DFT results

Task: estimate the RPBE result for Ta at the Cu/TiN coincidence phase boundary with (111) planes facing each other and N-terminated TiN (one solute atom per 0.66 nm², with TiN strained -2.4% and -2.4% to fit a 4:3 surface-cell match at 30° rotation) (remark: not checked against measurements; an idealized interface, with no sites tried inside the TiN; the two sides sheared, so it depends on the coverage).
Answer: energy change on moving the solute from a substitutional site in bulk Cu to the most stable segregation site -2.67 eV

Q: What does r2SCAN meta-GGA give for S segregant at the Σ11 (332)[1-10] STGB in fcc Cu (X_Cu substitutional at the GB, distance to GB plane 2.4 Å, one X atom per 1.20 nm²) (remark: this method missed its lab check)?
A: The segregation energy from substitutional solution in bulk copper (negative when the solute is bound) is -0.46 eV.

Task: estimate the r2SCAN meta-GGA result for Cr at the coincidence interface of Cu(111) with β-Si3N4(0001) (most stable interstitial site, one solute atom per 0.50 nm², matched at 9:1 surface cells, rotated by 0°, Si3N4 strained by -0.3% and -0.3%) (remark: not checked against measurements; an idealized interface, with no sites tried inside the Si3N4).
Answer: segregation energy from substitutional solution in bulk copper (negative when the solute is bound) 0.25 eV

Q: What does r2SCAN meta-GGA give for aluminum at the coincidence interface joining the (111) face of copper to the tantalum-terminated (0001) face of trigonal Ta<sub>2</sub>N (substitution at the most open Cu site, coverage one solute per 0.72 nm², 13 and 9 surface cells matched, relative rotation 13.9°, Ta<sub>2</sub>N strained -1.2% and -1.2%) (remark: not checked against measurements; an idealized interface, with no sites tried inside the Ta2N)?
A: The segregation energy from substitutional solution in bulk copper (negative when the solute is bound) is -0.06 eV.

Task: estimate the DFT (PBEsol) result for Ti at the coincidence interface of Cu(111) with Ru(0001) (one solute atom per 0.72 nm², matched at 13:12 surface cells, rotated by 16.1°, Ru strained by -2.7% and -2.7%) (remark: not checked against measurements; an idealized interface, with no sites tried inside the Ru).
Answer: energy change on moving the solute from a substitutional site in bulk Cu to the most stable segregation site -0.96 eV

Q: What does r2SCAN meta-GGA give for Zr solute at the Cu(111)∥bcc-Ta(110) CSL interface (substituting on the most open Cu site, one solute atom per 0.78 nm², matched at 14:10 surface cells, rotated by 10.2°, Ta strained by 3.1% and -2.7%) (remark: not checked against measurements; an idealized interface, with no sites tried inside the Ta)?
A: The segregation energy from substitutional solution in bulk copper (negative when the solute is bound) is -0.34 eV.